PBE+D3(BJ) predicts that TiSnNbS6 (P3m1) (+2% uniaxial strain along [11-20], other dimensions held) has a mean nearest-neighbour distance of 2.483 Å, a shortest center-to-vertex distance in the Sn coordination polyhedron of 2.525 Å and a distance from Sn to its farthest first-shell neighbor of 2.544 Å.
PBE predicts that Sn2Ag3Au3 (Pm) has a formation enthalpy of -0.1 eV/atom.